{"compound": "reaction MoO(Cp)* → Mo(Cp)* + O* on Mo(111)", "method": "r2SCAN+rVV10//rev-vdW-DF2", "remark": "the same calculation in rev-vdW-DF2 missed its lab check", "activation energy from the adsorbed reactant [eV]": 0.69}
{"compound": "decomposition of surface-bound B2 to 2 surface-bound boron atoms on the Rh(211) facet", "method": "RPBE//rev-vdW-DF2", "activation energy from the adsorbed reactant [eV]": 0.35}
{"compound": "reaction Ru(PhEt)* → Ru* + PhEt* on Ru(0001)", "system": "PhEt: ethylbenzene", "method": "optB88-vdW//rev-vdW-DF2", "remark": "the same calculation in rev-vdW-DF2 missed its lab check; DFT didn't follow the whole path", "activation energy from the adsorbed reactant [eV]": 0.91}
{"compound": "the reaction CH3N* → CH3* + N* on Si-terminated C54-TiSi2(111)", "method": "r2SCAN+rVV10//rev-vdW-DF2", "remark": "the same calculation in rev-vdW-DF2 missed its lab check", "activation energy from the adsorbed reactant [eV]": 1.64}